First-principles data

| Compound | Space group | Method | Result |
|---|---|---|---|
| SrMgIn₂I₆ | R3 | r²SCAN+rVV10 | size of the Mg NMR quadrupolar coupling CQ 0.337 MHz; highest pure quadrupole resonance frequency of magnesium 0.101 MHz |
| Na₂ScCrS₄ | P2/m | DFT (r2SCAN) | size of the Cr NMR quadrupolar coupling CQ 2.74 MHz; highest pure quadrupole resonance frequency of chromium 1.41 MHz |
| ordered TiGa₁.₅Al₀.₅ | Cmmm | DFT (r2SCAN) | size of the Al NMR quadrupolar coupling CQ 11.3 MHz; highest pure quadrupole resonance frequency of aluminum 3.32 MHz |
| Ca₃Zn₂In₂ | Cmmm | DFT (r2SCAN) | size of the In NMR quadrupolar coupling CQ 76.2 MHz; highest pure quadrupole resonance frequency of indium 12.5 MHz |
| Zn₃MnSe₄ | P4̄3m | DFT (r2SCAN) | size of the Mn NMR quadrupolar coupling CQ 0.132 MHz; highest pure quadrupole resonance frequency of manganese 0.040 MHz; principal EFG component Vzz at the Se site -6.45 ×10²¹ V/m²; EFG asymmetry parameter η at the Se site 0.01 |
| LiBaAlAs2 | C2/m | DFT (r2SCAN) | size of the Ba NMR quadrupolar coupling CQ 35.5 MHz; highest pure quadrupole resonance frequency of barium 20.1 MHz; principal EFG component Vzz at the Al site -0.77 ×10²¹ V/m²; EFG asymmetry parameter η at the Al site 0.04; size of the Al NMR quadrupolar coupling CQ 2.72 MHz; highest pure quadrupole resonance frequency of aluminum 0.816 MHz |
| Ca₂CrRuO₆ | P2₁/c | r²SCAN+U | size of the Cr NMR quadrupolar coupling CQ 1.76 MHz; highest pure quadrupole resonance frequency of chromium 0.959 MHz; principal EFG component Vzz at the Ru site -1.04 ×10²¹ V/m²; EFG asymmetry parameter η at the Ru site 0.34; size of the Ru NMR quadrupolar coupling CQ 11.5 MHz; highest pure quadrupole resonance frequency of ruthenium 3.38 MHz |
| ZrTi₂N₄ | Cmcm | DFT (r2SCAN) | size of the Ti NMR quadrupolar coupling CQ 6.12 MHz; highest pure quadrupole resonance frequency of titanium 1.27 MHz |